Simulation summary

1. In2Ga4AsSb5 (Pm): r²SCAN E_f -0.22 eV/atom
2. 2H beta-GaSe, two-dimensional structure, layer count 1: PBE+D3 (remark: doubtful: it includes the strain energy of another functional's geometry) E_f -0.54 eV/atom
3. GeCSi6 (Cm): GGA-PBE E_f 0.17 eV/atom
4. HfZr2TaS8 (P2): r2SCAN+D3(BJ) (remark: doubtful: it includes the strain energy of another functional's geometry) E_f -1.70 eV/atom